Simulation summary

Crystal, Case, Theory, Remark, Result
fcc rhodium (111) junction with a 4-atomic-plane hcp titanium (0001) liner, "films in order from the bottom, supercell of 16/13/16 surface cells, strained ≤ 1% to match, close-packed rows of each film at 14° then 14° to those of the film below, no misorientation between the two leads", RPBE, the same calculation in r2SCAN missed its lab check; an idealized interface, work of adhesion between the titanium and the upper rhodium 4.68 J/m^2
heterostructure with two bcc Mo(110) leads separated by an hcp Re(0001) spacer 4 atomic layers thick, "lowest layer named first, shared in-plane supercell holding 14:15:14 surface cells, peak strain 0.9%, angle between close-packed rows across the lower interface 11°, across the upper 11°", r2SCAN, this method missed its lab check; an idealized interface, work of adhesion between the rhenium and the upper molybdenum 4.78 J/m^2
Cu(111)/Ir(111) interface between fcc Cu and fcc Ir, "most stable of 3 small trial structures, stack order bottom-up, domain matching of 13:12 surface cells, strains within 1.7%, 16° in-plane rotation between close-packed directions, random site exchange of ~50% of atoms between the two interfacial planes", r2SCAN, "this method missed its lab check; the mixing is imposed, and needn't be stable", "work of adhesion of iridium on copper, including the energy of demixing 3.12 J/m^2"
fcc Cu(111) / one sheet of graphene / hcp Ru(0001) junction, "bottom-up order, 16:16:13 commensurate surface cells, strain magnitude ≤ 1.8%, twist of 0° then 14° between successive close-packed rows, sheet zigzag rows taken as its close-packed rows", vdW-DF-cx, the same calculation in r2SCAN missed its lab check; an idealized interface, work of adhesion (between the lower Cu and the graphene) 0.65 J/m²; work of adhesion (between the graphene and the upper Ru) 1.25 J/m²